In experiments on AgFeSe2 (phase not stated), the thermal conductivity is 0.03 W/(cm K). At the Boltzmann equation in the hybrid HSE06 level, chalcopyrite AgFeSe2 (temperature: 300) (remark: without scattering by spins) shows a mean lattice thermal conductivity in HSE06 at 300 K of 1.22 W/(m K), a lattice thermal conductivity in its worst direction at 300 K by the Boltzmann equation in HSE06 of 1.14 W/(m K) and a ratio of the best direction's lattice thermal conductivity to the worst's at 300 K by the Boltzmann equation in HSE06 of 1.09.